- TaW3S7Se in Pm: r²SCAN+SOC electronic density of states near the Fermi level (within about 0.4 eV) 0.238 states/eV per atom
- Y2ScIn2 in P4/mbm, (100) surface, 7.8 Å film: HSE electronic density of states near the Fermi level (within about 0.2 eV) 0.724 states/eV per atom
- CaSc4Pd5 in P4/mmm: r²SCAN E_f -0.9 eV atom⁻¹
- eta-AuSn4 in Ccce, (100) face, 9.8 Å film: PET-MAD-S 1.6 (machine-learned potential) E_surf 0.5 J/m^2
- NbV5Mo2 in I4/mmm, neutral missing Nb atom (Va_{Nb}), 32-atom cell, from the pure elements: GGA-PBEsol E_f 2.9 eV
- LaYAsSb in R3m, neutral Y-on-La antisite, 28-atom cell: r²SCAN electronic density of states near the Fermi level (within about 0.4 eV) 0.115 states/eV per atom
- Ti4Co in I4/m: BEEF-vdW (remark: doubtful: it includes the strain energy of another functional's geometry) E_f -0.1 eV atom⁻¹
- Sr2Ca2Bi2S in I4/mmm, (100) face, 10.3 Å film: HSE computed energy band gap 1.1 eV
- Pb3SnO6 in R-3, (11-20) surface, 11.9 Å film: r²SCAN electron affinity χ 4.3 eV
- CuAsSe in Pnma: vdW-DF2 (remark: doubtful: it includes the strain energy of another functional's geometry) E_f -0.1 eV atom⁻¹
- K4Ta3BiO12 in Im-3m, neutral O vacancy (next to 2 Ta), 40-atom cell: r²SCAN (remark: doubtful: the cell's symmetry or starting geometry may have kept it from a lower structure) mean radial displacement of the defect's first coordination shell (positive outward) 0.132 Å, maximum atomic displacement in the host lattice 0.514 Å
- Cd3Zn3S4Se2 in C2, (100) face, 18.1 Å film: HSE electron affinity χ 4.0 eV
- La2PoH4 in R-3m, Sb substituting for Po, 1 in 4: BEEF-vdW (remark: doubtful: it includes the strain energy of another functional's geometry) ΔE_sub 1.2 eV
- SrRu4Sb12 in Im-3: r²SCAN+SOC electronic density of states near the Fermi level (within about 0.4 eV) 0.602 states/eV per atom
- Ti2AlC in R3m, (11-20) face, 6.1 Å film: r²SCAN+D3(BJ)-ATM computed energy band gap 0.0 eV [measured: bulk Ti2AlC (MAX phase, P63/mmc): band gap 0 eV (a metal, no gap)]
- KNaNbOF5 in P4/nmm, (100) surface, 11.9 Å film: HSE computed minimum direct band gap 6.049 eV
- CdAs2 in I4122, Br substituting for As, 1 in 16: r²SCAN+D3(BJ) ΔE_sub 0.7 eV
- TiRh2, (010) surface slab, about 12 Å thick, with Ta for the outermost Ti: v2-sregTM vacuum work function 5.0 eV
- K2NbCl2Br4 in C2/m: r²SCAN cell volume per atom 30 Å³/atom
- Mg2Sc2Ag3 in R-3m, (0001) face, 7.1 Å film: HSE (remark: doubtful) vacuum work function 3.7 eV
- ZrMo2Se4Te2, neutral missing Te atom (VTe) (next to 1 Mo and 2 Zr) in a sheet, 27-atom cell, from the pure elements: r²SCAN (remark: doubtful: it includes the strain energy of another functional's geometry) E_f 1.5 eV
- Ta4NbMo in Amm2: PET-OMAD-S (machine-learned potential) G_Hill 32.36 GPa, Hill-averaged Young's modulus 91.57 GPa, max. Γ phonon freq. (computed cell) 201.6 cm⁻¹, ΔE_mix vs. Cmmm Nb5Mo and Cmmm Ta5Mo -6.951 meV/atom, isotropic Poisson ratio (VRH) 0.415, vL (polycrystal) 3.893 km s⁻¹
- Mg3BN3 in P4/mmm, (110) face, 10.9 Å film: r²SCAN ionization energy 3.8 eV
- ordered In0.25Al0.75As in I2_12_12_1, neutral missing As atom (VAs) (next to 3 Al and 1 In), 32-atom cell, from the pure elements: HSE (remark: doubtful: it includes the strain energy of another functional's geometry) E_f 3.9 eV